formula  space group  case  theory  remark  surface energy [J/m2]
BaZn2Sb2 (10-11)  P-3m1, trigonal  10.5 Å thin film  r²SCAN+SOC  -  0.3
In2Al (001)  C2/c, monoclinic  11.1 Å thin film  r²SCAN+D3(BJ)-ATM+SOC  -  0.6
Ca2ZnGa6 (110)  C2/m, monoclinic  5.0 Å thin film  HSE06  doubtful: it includes the strain energy of another functional's geometry  0.7
Fe7Ir  I4/mmm  (100) surface, 8.0 Å film  r²SCAN  -  2.5
SrYZn2Ga2  P-3m1  (11-20) surface, 4.4 Å film  r²SCAN+SOC  doubtful: it includes the strain energy of another functional's geometry  1.1
GeSiCSn (100)  Pmm2, orthorhombic  12.6 Å thin film  r²SCAN+SOC  doubtful: it includes the strain energy of another functional's geometry  0.7
Ba2In2Bi2P  C2/m  (010) surface, 6.5 Å film  HISS  doubtful: it includes the strain energy of another functional's geometry  0.6
LiI  Fm-3m  (110) surface, 10.5 Å film  LDA (VWN)  doubtful: it includes the strain energy of another functional's geometry  0.3
TiV5 (100)  Cmmm, orthorhombic  6.5 Å thin film  MEAM (force field)  -  2.2
PdNiAu2Sn6 (010)  P2_1/c, monoclinic  6.4 Å thin film  r²SCAN+rVV10  -  0.8
Mg4Pd5Au (101)  P4/mmm, tetragonal  12.6 Å thin film  r²SCAN  -  1.5
BaSn5Te6 (010)  C2/m, monoclinic  20.4 Å thin film  r²SCAN  -  0.3